{"formula": "HfTiCu", "sg": "P4/mmm", "xc": "PET-MAD-S 1.6 (machine-learned potential)", "formation energy per atom [eV per atom]": -0.11}
{"formula": "Cd₃Zn₃S₄Se₂", "sg": "C2", "xc": "DFT (PBEsol)", "formation energy per atom [eV per atom]": -0.68}
{"formula": "Ta₂Nb₂W₅", "sg": "Immm", "xc": "PET-OMat-S (machine-learned potential)", "formation energy per atom [eV per atom]": -0.05}
{"formula": "Ti6CoCu5", "sg": "C2/m", "xc": "DFT (PBEsol)", "formation energy per atom [eV per atom]": -0.12}